bixbyite In2O3 in Ia-3, N on O's site, charge +3, spin 1, about C1 symmetry, nucleus: In with 5 O at 2.09 to 2.17 Å, 2.58 Å from the atom with the most spin / HSE (remark: the isotropic part lacks core polarization) / A_iso(¹¹⁵In) -31.5 MHz / axial hyperfine parameter b for indium-115 (with A∥ = a + 2b) 4.60 MHz
monoclinic IGZO in P2/m, V(Zn)-Ga(Zn) complex, Ga and Zn ordered in rows, charge 0, spin 1/2, about Cs symmetry, nucleus: In with 6 O at 2.13 to 2.24 Å, 2.22 Å from the atom with the most spin, mean of 2 alike / PBEsol on HSE06 geometries (remark: this charge is never the stable one; the isotropic part lacks core polarization) / A_iso(¹¹⁵In) -134 MHz / axial hyperfine parameter b for indium-115 (with A∥ = a + 2b) 0.95 MHz